{"formula": "SrFe2O4", "sg": "Cmc21", "case": "temperature: 300", "xc": "Boltzmann equation in PET-OMat, on a structure that the potential relaxed and DFT didn't", "average κ_L at 300 K (MLIP, BTE) [W/m·K]": 1.03, "phonon thermal conductivity in the direction of highest conductivity at 300 K from Boltzmann transport calculations with an ML potential [W/m·K]": 1.11, "Boltzmann-transport lattice thermal conductivity κ_l along the poorest-conducting direction at 300 K from a machine-learned force field [W/m·K]": 0.97, "lattice thermal conductivity anisotropy ratio κ_max/κ_min at 300 K (BTE, machine-learned potential)": 1.14, "orientation-averaged phonon thermal conductivity at 300 K excluding phonon-isotope scattering (BTE with MLIP force constants) [W/m·K]": 1.03, "avg. phonon linewidth/frequency (300 K, BTE, ML potential) [%]": 7.22}
{"formula": "Ti3NbN4", "sg": "I4/mmm", "xc": "DFT (PBEsol)", "logarithmic average phonon frequency ω_log [meV]": 28.7, "intrinsic London penetration depth [nm]": 34, "coherence length ξ of the defect-free superconductor [nm]": 28, "spread of SC gap Δ(k) over the FS [%]": 38, "product λ⟨ω²⟩ of EPC constant and mean square phonon frequency [meV²]": 1292}
{"formula": "Mg6Sn2Sb", "sg": "P-3m1", "xc": "DFT (r2SCAN)", "theoretical density [g/cc]": 3.59, "energy relative to competing phases [meV per atom]": 64, "cohesive energy [eV atom⁻¹]": 2.39, "density of states at the Fermi energy [per eV per atom]": 0.28}
{"formula": "CsKMgBr2Cl2", "sg": "Pmc21", "xc": "DFT (r2SCAN)", "enthalpy of formation [eV atom⁻¹]": -2.04}
{"formula": "Mg2Zr3C2O3", "sg": "P3m1", "xc": "DFT (r2SCAN)", "atomic volume [Å^3/atom]": 12.7}
{"formula": "ZrI2", "sg": "P63/mmc", "xc": "DD-r2SCANH with spin-orbit coupling", "calculated band-gap energy [eV]": 0.89, "lab value": "ZrI2 (α (β-MoTe2 type), P21/m): band gap 0.1 eV (approximate, electrical)"}
{"formula": "HoTaO3", "sg": "Ima2", "xc": "hybrid DFT (HSE06)", "remark": "4f levels left out", "calculated band-gap energy [eV]": 2.45}
{"formula": "pyrochlore Dy2V2O7", "xc": "r2SCAN+U", "enthalpy of formation [eV atom⁻¹]": -3.23}
{"formula": "Sr2CuO3", "sg": "Immm", "xc": "an independent-particle absorption spectrum (r2SCAN+U)", "photovoltaic efficiency limit for an absorber thickness of 100 nm [%]": 21.8}
{"formula": "Lu2ZnS4", "sg": "P-3m1", "xc": "r2SCAN+rVV10", "enthalpy of formation [eV atom⁻¹]": -1.92}
{"formula": "Li2Pd2H3", "sg": "Cmmm", "xc": "DFT (r2SCAN)", "atomic volume [Å^3/atom]": 9.0}
{"formula": "(10-13) Sb2B3N3 surface", "sg": "P321", "xc": "r2SCAN+rVV10", "surface energy γ [J/m2]": 1.20}